First-principles data

HSE06 hybrid DFT gives tantalum at an interstitial site (Ta_i) in ZnMgSe2 (space group P-4m2) (chemically ordered alloy) (remark: a lower state may be missing; this method missed its lab check on levels) a zero-phonon line for hole capture in charge state +1 of 2.16 eV, a reorganization energy for hole capture by the q = +1 defect of 0.67 eV, a mean phonon energy of the q → q + 1 hole-capture transition with q = +1 of 18 meV, a lower bound on the Huang–Rhys factor S for hole capture in charge state +1 of 37.5, a ΔEb (classical, nonradiative hole capture, q = +1) of 0.82 eV and a luminescence band maximum for radiative capture of a hole by the defect with charge +1 of 1.48 eV. HSE06 hybrid DFT predicts that rhodium at the gallium position (RhGa) in AlGa7As8 (space group F-43m) (atomically ordered alloy, substitution at the 4a Wyckoff site, 4 neighbouring As atoms, average site–As distance 2.46 Å) has a zero-phonon line for hole capture in charge state -1 of 0.81 eV. HSE06 hybrid DFT predicts that interstitial Ru in rhombohedral BaTiO3 (space group R3m) (remark: a lower state may be missing; this method missed its lab check on levels) has a zero-phonon line for hole capture in charge state +2 of 2.13 eV, a reorganization energy for hole capture by the q = +2 defect of 1.15 eV, a mean phonon energy of the q → q + 1 hole-capture transition with q = +2 of 60 meV, a lower bound on the Huang–Rhys factor S for hole capture in charge state +2 of 19.1, a ΔEb (classical, nonradiative hole capture, q = +2) of 0.21 eV and a luminescence band maximum for radiative capture of a hole by the defect with charge +2 of 0.99 eV.